Crystal, Case, Method, Remark, Specific resistance of the spin-up channel [fΩ m²], Spin-down areal resistance [fΩ m²]
Mn substituting for Ni at the Σ3 (111)[1-10] symmetric tilt grain boundary in CsCl-type NiAl, 7.04 solute atoms per nm², PBEsol + Landauer transport, the same calculation in r2SCAN missed its lab check on pure metals' clean boundaries; what a magnetic solute adds depends strongly on the functional; may not be converged, 1.59, 3.75
Mn at the Σ9 (114)[1-10] symmetric tilt grain boundary in bcc Mo, "substituting for Mo, 2.37 solute atoms per nm²", r²SCAN + Landauer transport, this method missed its lab check on pure metals' clean boundaries; what a magnetic solute adds depends strongly on the functional; the functionals differ on the solute's moment; may not be converged, 1.87, 1.66
Co-decorated (11-24)[1-100] symmetric tilt grain boundary in hcp Ru, "substituting for Ru, 1.55 solute atoms per nm²", LDA + Landauer transport, the same calculation in r2SCAN missed its lab check on pure metals' clean boundaries; what a magnetic solute adds depends strongly on the functional; the functionals differ on the solute's moment; may not be converged; its magnetic state is unsure, 1.45, 1.45
the (22-41)[1-100] symmetric tilt grain boundary in hcp Ti, -, r²SCAN + Landauer transport, this method missed its lab check, 2.24, 2.95